r2SCAN gives ordered Zr₀.₁₂₅Hf₀.₈₇₅Si (Pmmm, no. 47) a formation enthalpy of -0.46 eV atom⁻¹.
PBE+D3(BJ) gives SnWS₃Se (P3m1, no. 156) a formation enthalpy of -0.43 eV atom⁻¹.